Calculated properties

[DFT (r2SCAN)] rhombohedral CdO5Zn4 (space group R3m, No. 160) (remark: doubtful): direction-averaged optical dielectric constant = 5.248, long-wavelength refractive index n∞ averaged over polarisation directions = 2.291